DFT results

r²SCAN+rVV10 run on Al3O3N in the amorphous state, reaction Al-N + NH3 → Al-NH2 + H-N of one molecule with one Al-N bond, in the product, for one typical 2.04 Å Al–N bond, with the attacked Al bonded to 4 O and 1 N and the leaving N to 4 Al at 108°, 117° and 124° to the bond (remark: a learned potential made the glass; other bonds change too; the molecule splits at another bond first) finished: interatomic distance from the attacked Al center to the leaving-group N = 3.10 Å, distance between the attacked Al and the N of the molecule = 1.93 Å, N(molecule)–H(transferred) distance = 2.25 Å, N(leaving)–H(transferred) distance = 1.02 Å